Crystal  System  Method  Binding energy per unit area between the two layers [J/m^2]
ordered HfNI0.5Br0.5  ultrathin sheet, double layer, interlayer rotation 180°, I at the Hf top site  PBE+D3(BJ)  0.328